Calculated properties

initially clean Si(100)-p(2×2) buckled-dimer surface with F at a coverage of 13.5 × 10¹⁴ cm⁻², one impact of a neutral 25 eV He atom, straight down the normal, aimed 0.72 Å off the F atom sitting 1.0 Å above the top and 1.81 Å off the Si atom sitting 0.2 Å below the top, slab at 0 K, at the point of strongest force on the projectile by r2SCAN molecular dynamics (remark: one trajectory, not a mean) -> force on the incident particle 43.0 eV/Å, r_NN(projectile–F) 0.96 Å, vertical distance of the projectile below the host's top atom (negative above it) 0.34 Å, projectile kinetic energy 4.82 eV
the reactant complex of the gas-phase protolysis In(CH3O)Cl2 + CH3OH → In(CH3O)2Cl + HCl, singlet by ωB97X-D3(BJ) -> entropy relative to the separated reactants at 298 K and 1 bar -151.4 J/(mol K), overall charge on the first reactant's atoms by Hirshfeld (stockholder) partitioning -0.24 e
Si0.5Ge0.5(100)-2×1 passivated with one hydrogen atom per dimer atom, recoil ejection of GeH from the surface, kick 50° from the outward normal at a random open azimuth to the group GeH as a whole, which has 2 Ge-Ge and 1 Ge-Si bonds to the surface and whose Ge lies 1.45 Å below the highest atom, 1.22 nm² cell at 0 K, one trajectory after a recoil of 9.039 eV by r2SCAN molecular dynamics -> magnetization integrated over the atomic spheres of the GeH at 18.22 fs 0.00 μ_B, magnetization integrated over the atomic spheres of the GeH at 35.04 fs 0.00 μ_B, magnetization integrated over the atomic spheres of the GeH at 57.9 fs 0.03 μ_B, magnetization integrated over the atomic spheres of the GeH at 86.99 fs 0.25 μ_B, magnetization integrated over the atomic spheres of the GeH at 119.75 fs 0.22 μ_B, magnetization integrated over the atomic spheres of the GeH at 160.01 fs 0.28 μ_B
HCOOH* → COOH* + H* on Rh(211) already carrying 5.6 × 10¹⁴ Cl adatoms/cm², A = 1.07 nm² by r2SCAN+rVV10//rev-vdW-DF2 (remark: the same calculation in rev-vdW-DF2 missed its lab check on clean surfaces' barriers; the barrier may be too high, as the path starts above the reactants' lowest state; any barrier to entering the layer is left out; the slab's lower magnetic state isn't used) -> transition-state energy referenced to the vapor-phase reactant -0.19 eV
NiSi (nickel monosilicide) (space group Pnma), Pt_Ni–C_Ni pair (with C off-center), MnP structure, 96-atom host supercell by PBEsol on rescaled r2SCAN geometries (remark: not checked against measurements; may include binding to the vacancy beside C; the interaction reaches far, so further shells and periodic images may matter; only an order of magnitude, with no vibrational entropy) -> common logarithm of the equilibrium pair formation constant at 100 °C (pairs over the product of unbound solutes, each normalised per host atom, at infinite dilution) 3.7, common logarithm of the equilibrium pair formation constant at 400 °C (pairs over the product of unbound solutes, each normalised per host atom, at infinite dilution) 2.3
gaseous CoCp(chd), name: (1,3-cyclohexadiene)(cyclopentadienyl)cobalt by ωB97M-V//ωB97X-D3(BJ) (remark: not checked against measurements; the double hybrid and the other functionals disagree) -> VIE 6.67 eV, adiabatic ionization potential 6.23 eV
α-quartz silica, (H_{i} + Ga_{Si}) complex, charge-state-specific ground-state geometry by HSEsol (remark: the pair may not be bound; not checked against measurements) -> trace of the relaxation volume tensor for q = -2, E_F at the VBM 21.5 Å3, V_rel (q = -2, E_F = CBM) -11.8 Å3, strain derivative of the defect formation energy, dE_f/dε, for biaxial tension in the (001) plane, q = -2, E_F at the VBM -98 meV/%, dE_f/dε for uniaxial stress ∥ [100] (ε > 0 in tension, q = -2, E_F = E_VBM, min. over orientations) -58 meV/%, max. dE_f/dε over orientations (uniaxial stress ∥ [100], tensile ε > 0, q = -2, E_F = E_VBM) -36 meV/%
ordered Hf0.5Zr0.5O2 (space group Pc), (Y_{Zr} + C_{O}) complex, polar orthorhombic phase, Hf and Zr in alternate (001) planes, charge +2, spin 1/2, on the O site with 2 Hf and 2 Zr at a mean 2.19 Å, about C1 symmetry, nucleus: Y with 7 O at 2.11 to 2.82 Å, part of the defect, 3.3 Å from the atom with the most spin by DD-PBE0 on HSE06 geometries -> Voronoi spin population of the atom -0.002 electrons
beta-Ga2O3 (space group C2/m), Ca on Ga's site next to Ti on Ga's site, charge 0, on the Ga site with 6 O at 1.94 to 2.07 Å, atom: Ca with 6 O at 2.15 to 2.35 Å, part of the defect by r2SCAN -> net Bader charge on Ca in the ground state 1.55 e
hydroxylated monoclinic HfO2(-111), with 2.3 terminal OH and 2.3 bridging OH per nm², O atom (in C5O5W; bonded to C; O-C 1.14 Å; one of 2 alike) of the adsorbed product of the step W(CO)6 → W(CO)5* + CO, coverage 0.76 per nm² by r2SCAN ΔSCF on r2SCAN+rVV10 geometries (remark: its lab check passed, but had no case like this; the product may have lower forms) -> binding energy E_b of the oxygen 1s level with respect to the vacuum level of the surface without adsorbates (calibrated to one measured line) 538.53 eV, O 1s BE shift from the substrate signal 3.33 eV, initial-state O 1s chemical shift referenced to the substrate signal 2.73 eV, relaxation contribution to the O 1s chemical shift with respect to the substrate peak 0.60 eV
reaction Rh(hfac)(CO)2 + HI → RhI(CO)2 + Hhfac in the gas phase, Hhfac: hexafluoroacetylacetone (enol), hfac: hexafluoroacetylacetonate by ωB97X-D3(BJ) -> ΔS of reaction at 1 bar and 298 K 55.9 J/(mol K), vibrational zero-point term in Δ_rH 12.4 kJ mol⁻¹
4H-silicon carbide (space group P63mc), (S_{C} + B_{Si}) complex, 4H polytype, charge 0, spin 1/2, on the hexagonal site of C and the hexagonal site of Si, about Cs symmetry, nucleus: S with 1 B at 2.09 Å and 3 Si at 2.18 to 2.23 Å, part of the defect, 2.23 Å from the atom with the most spin by HSE06 (remark: the cell is far too small for this state; sensitive to the k-mesh; the isotropic part lacks core polarization) -> A_iso(³³S) 52.9 MHz, anisotropic ³³S hyperfine parameter b (A∥ = a + 2b) 1.66 MHz